Task: estimate the r²SCAN result for orthorhombic Ru7TiO16 (Immm).
Answer: shear modulus 106 GPa and elastic modulus (E) 279 GPa

Task: estimate the r2SCAN+rVV10 result for tetragonal In2La4O (I4/mmm).
Answer: shear modulus 26 GPa and elastic modulus (E) 68 GPa

Task: estimate the r2SCAN+rVV10 result for monoclinic NaH2AsO4·H2O (P21/m).
Answer: shear modulus 17 GPa and elastic modulus (E) 44 GPa

Task: estimate the r²SCAN result for monoclinic Al7AuCd16Ag8O32 (C2).
Answer: shear modulus 17 GPa and elastic modulus (E) 47 GPa